Calculated properties

crystal; symmetry; system; method; result
monoclinic SrCaMgGeSiO7; P21, #4; -; r²SCAN+rVV10; "ρ_calc 3.72 g cm⁻³; decomposition energy (negative if stable) 29 meV/atom; E_coh 5.86 eV/atom"
rhombohedral TiVB2C; R-3m, #166; -; r2SCAN; "ρ_calc 5.07 g cm⁻³; decomposition energy (negative if stable) 39 meV/atom; E_coh 6.74 eV/atom; DOS at the Fermi level 0.34 per eV per atom"
Sr9B8O2N12S5; C2; -; r²SCAN+rVV10; atomic volume 16.8 Å3/atom
(0 0 1)-oriented monoclinic nickel vanadium oxide NiV2O6 surface; C2/m, #12; -; r²SCAN+U+rVV10; surface energy σ 0.75 J/m^2
MgTaIrZn; F-43m; -; r2SCAN; atomic volume 15.5 Å3/atom
(1 0 0)-oriented cubic KNiBO3 surface; P213, #198; -; r²SCAN+U; surface energy σ 0.57 J/m^2
orthorhombic indium aluminum antimonide InAl2Sb3; C222, #21; -; HSE06 with spin-orbit coupling; calculated bandgap energy 1.36 eV
cubic Sr2ZrSiO6; Fm-3m, #225; arsenic-for-silicon substitution (AsSi); the study of a defect in HSE06 (with r²SCAN's lattice and size correction); "HSE06 arsenic donor ionization energy 1.26 eV; HSE06 acceptor ionisation energy of the defect, measured from the top of the valence band 4.21 eV; distance of the deepest charge transition level from the closer band edge, calculated with HSE06 1.26 eV"